Calculated properties

We ran TPSS on TaNbN2 (P4/mmm) and found that its density of electronic states g(E) within roughly 0.2 eV on either side of the Fermi level is 0.388 states/eV per atom and its average v_F is 8.811 10⁵ m/s. We ran AM05 on MnFeAgGe (F-43m) and found that its density of electronic states g(E) within roughly 0.2 eV on either side of the Fermi level is 0.650 states/eV per atom, its average v_F is 4.102 10⁵ m/s, its DOS spin polarization near E_F is -14.47 % and its maximum local spin moment is 3.233 Bohr magnetons. When TaNb2C3 (Immm) (on the lattice of TaNb2N3) is calculated with GGA-PBEsol, the density of electronic states g(E) within roughly 0.2 eV on either side of the Fermi level is 0.322 states/eV per atom. When Pd5InAs (P4/mmm) (under biaxial strain of +3% in the (001) plane) is calculated with GGA-PBEsol, the density of electronic states g(E) within roughly 0.2 eV on either side of the Fermi level is 0.202 states/eV per atom, the E_strain is 19.24 meV/atom and the mean in-plane stress σ_∥ (positive = tensile) is 6.110 GPa. When Co2SiGe (P4/mmm) is calculated with r2SCAN meta-GGA, the density of electronic states g(E) within roughly 0.2 eV on either side of the Fermi level is 0.208 states/eV per atom, the average v_F is 7.227 10⁵ m/s, the DOS spin polarization near E_F is 20.96 % and the maximum local spin moment is 0.971 Bohr magnetons. When P3Se2S (P-3m1) is calculated with GGA-PBE (remark: doubtful), the density of electronic states g(E) within roughly 0.2 eV on either side of the Fermi level is 0.510 states/eV per atom. We ran DFT-LDA on TiMoTe4 (P-6m2) and found that its density of electronic states g(E) within roughly 0.2 eV on either side of the Fermi level is 0.359 states/eV per atom. We ran revPBE on NiPtGeSi (Pmn21) and found that its density of electronic states g(E) within roughly 0.2 eV on either side of the Fermi level is 0.336 states/eV per atom. We ran DFT-LDA on AlV (P-6m2) (+1.5% biaxial strain in (0001), no Poisson relaxation) and found that its density of electronic states g(E) within roughly 0.2 eV on either side of the Fermi level is 0.707 states/eV per atom, its E_strain is 7.387 meV/atom and its mean in-plane stress σ_∥ (positive = tensile) is 5.433 GPa. When PtFe5 (P-3m1) is calculated with revPBE, the density of electronic states g(E) within roughly 0.2 eV on either side of the Fermi level is 1.033 states/eV per atom, the DOS spin polarization near E_F is -43.10 % and the maximum local spin moment is 2.787 Bohr magnetons. We ran GGA-PBEsol on SnGe (P3m1) (under uniaxial strain of -2.4% in the [0001] direction) and found that its density of electronic states g(E) within roughly 0.2 eV on either side of the Fermi level is 0.111 states/eV per atom and its uniaxial stress (tension positive) is -2.303 GPa. When Ti2MoWCN (Imm2) (under biaxial strain of +0.5% in the (001) plane) is calculated with optB88-vdW, the density of electronic states g(E) within roughly 0.2 eV on either side of the Fermi level is 0.837 states/eV per atom, the E_strain is 0.960 meV/atom and the mean in-plane stress σ_∥ (positive = tensile) is 2.107 GPa. When Zn3Pt3Si2 (Pmmm) (at 12 GPa) is calculated with WC, the density of electronic states g(E) within roughly 0.2 eV on either side of the Fermi level is 0.262 states/eV per atom. When Sr3Zr3In2N2 (P-4m2) (-2.4% biaxial strain in the (001) plane) is calculated with GGA-PBEsol, the density of electronic states g(E) within roughly 0.2 eV on either side of the Fermi level is 0.539 states/eV per atom, the E_strain is 13.79 meV/atom and the mean in-plane stress σ_∥ (positive = tensile) is -4.283 GPa. When Fe3GaBi (R-3m) (+1.6% biaxial strain in (0001), no Poisson relaxation) is calculated with GGA-PBEsol, the density of electronic states g(E) within roughly 0.2 eV on either side of the Fermi level is 0.657 states/eV per atom, the DOS spin polarization near E_F is -7.67 % and the maximum local spin moment is 2.230 Bohr magnetons. When HfCr3N4 (Pm-3m) is calculated with GGA-PBEsol (remark: not the ground state), the density of electronic states g(E) within roughly 0.2 eV on either side of the Fermi level is 0.492 states/eV per atom, the DOS spin polarization near E_F is 45.49 % and the maximum local spin moment is 2.557 Bohr magnetons. When Y3Hf3CoHg2 (Amm2) (under uniaxial strain of -2.4% in the [010] direction) is calculated with GGA-PBE, the density of electronic states g(E) within roughly 0.2 eV on either side of the Fermi level is 1.273 states/eV per atom. We ran DFT-LDA on ZrW2 (Fd-3m) (-2.4% biaxial strain in the (001) plane) and found that its density of electronic states g(E) within roughly 0.2 eV on either side of the Fermi level is 0.481 states/eV per atom. When Au5Sb (R32) (+1.6% biaxial strain in (0001), no Poisson relaxation) is calculated with LAK, the density of electronic states g(E) within roughly 0.2 eV on either side of the Fermi level is 0.248 states/eV per atom. When IrCu6Al (R-3m) (under biaxial strain of -3% in the (0001) plane) is calculated with GGA-PBE, the density of electronic states g(E) within roughly 0.2 eV on either side of the Fermi level is 0.496 states/eV per atom. When CuSn2 (Cmmm) (constrained to the CuIn2 lattice) is calculated with PW91, the density of electronic states g(E) within roughly 0.2 eV on either side of the Fermi level is 0.392 states/eV per atom. When La2AlInGeSi (Imm2) (+1.5% uniaxial deformation along [100], cell otherwise fixed) is calculated with GGA-PBEsol, the density of electronic states g(E) within roughly 0.2 eV on either side of the Fermi level is 0.276 states/eV per atom, the E_strain is 1.604 meV/atom and the uniaxial stress (tension positive) is 1.563 GPa. When AlB3N2Sb2 (P3m1) is calculated with GGA-PBEsol, the density of electronic states g(E) within roughly 0.2 eV on either side of the Fermi level is 0.155 states/eV per atom. We ran optB86b-vdW on Pt2Ni2GeSi3 (P4mm) (under biaxial strain of +2% in the (001) plane) and found that its density of electronic states g(E) within roughly 0.2 eV on either side of the Fermi level is 0.289 states/eV per atom.